Compound; System; Method; Remark; Band velocity relative to the undoped band's (corrected for the array's band folding, at the Fermi surface); Spectral weight kept by the unfolded band (at the Fermi surface) [%]; Share of the band on Na (at the Fermi surface) [%]; Share of the band on the replaced atom before doping (at the Fermi surface) [%]
sodium-doped CdTe (F-43m) with a dopant concentration of 4.5×10²⁰ atoms/cm³ (3.12% of the cadmium replaced); neutral dopant repeated periodically, cell clamped at the dopant-free r2SCAN+rVV10 lattice, SO coupling ignored; HSE06 on r²SCAN geometries; not checked against measurements; 0.96; 94; 0.1; 0.5